First-principles data

formula, symmetry, theory, Curie–Weiss temperature [K]
Ni3OF5, Amm2, r2SCAN+U, 132